formula	theory	nearest-neighbour C_ads–Al_surf distance [Å]	maximum C–C bond distance in the adsorbate [Å]
CHCHCHCHCCHCHCH(ads) on Al-terminated CuAl2(001), θ phase	rev-vdW-DF2	2.01	1.48
CpH adsorbed on Al-terminated Al3Ti(110)	rev-vdW-DF2	2.18	1.52